First-principles data

crystal & symmetry & case & lab value & theory & E$_{form}$ [eV per atom] \\
\hline
Ti$_2$N$_2$Se & P-3m1, #164 & - & - & r2SCAN & -1.50 \\
vacancy-ordered double perovskite Cs2SnCl6 & Fm-3m & - & - & r2SCAN+rVV10 & -1.88 \\
LiPa$_9$ & C2/m, #12 & - & - & r2SCAN & 0.03 \\
TiPt$_3$ & I4/mmm, #139 & - & - & PBE & -0.85 \\
Cs$_2$Ru$_3$Rh$_3$P$_5$ & I-4m2, #119 & - & - & r2SCAN+rVV10 & -0.76 \\
RuSb$_2$Te & P-1, #2 & - & - & r2SCAN & -0.31 \\
Bi3CoWO9 (bismuth cobalt tungsten oxide) & P2_1 & - & - & r2SCAN+U & -1.60 \\
Na$_2$DyCl$_5$ & P2$_1$/c, #14 & - & - & r2SCAN+rVV10 & -2.40 \\
Sr$_4$Y$_6$Pt$_7$Si$_3$ & Amm2, #38 & NSP calculation & - & r2SCAN+rVV10 & -0.99 \\
Zr2Pt2GaSb & Pmc21 & - & - & r2SCAN & -0.94 \\
CaUCoSi$_6$ & P4mm, #99 & - & - & r2SCAN & -0.29 \\
MgCu2-type ScAl$_2$ & - & - & formation enthalpy -141.6 kJ/mol (reaction calorimetry) & r2SCAN & -0.53 \\